Computed values

With PBE, we obtain for Li8SnWO8 [P-1] (remark: doubtful: the cell and its end members may not have kept one structure) a ΔH_mix relative to Li4WO4 (I4/m) and Li4SnO4 (I4/m) of -64.19 meV per atom.